Computed values

Crystal & System & Method & Remark & Hf 4f7/2 binding energy shift relative to the substrate peak [eV] & Initial-state contribution to the substrate-referenced hafnium 4f7/2 binding-energy shift [eV] & Final-state component of the Hf 4f7/2 CLS (referenced to the substrate line) [eV] \\
\hline
bare (-111) surface of monoclinic HfO2 & surface Hf atom (bonded to 6 O, and to F of the adsorbate; 1.1 Å below the adsorbate-free surface's top heavy atom; one of 2 alike) beside intact adsorbed MoF6, θ = 0.76 nm⁻² & r²SCAN ΔSCF on r²SCAN+rVV10 geometries & its lab check passed, but had no case like this; at best metastable, as a reacted form is lower; less sure for a transition metal in a compound & 0.26 & 0.13 & 0.13 \\